{"compound": "diamond cubic Si", "space_group": "Fd-3m", "system": "Bi on Si's site next to interstitial Si, charge +1, atom: Bi with 4 Si at 2.62 to 2.66 Å, part of the defect", "method": "HSE06 ΔSCF on r2SCAN geometries", "remark": "such values missed their lab check, which had only other elements; one k-point can split like atoms by about 0.3 eV; the frozen core may make Bi's shifts too large", "core-level Bi 4f binding-energy shift (relative to Bi on Si's site at charge +1) [eV]": -0.28}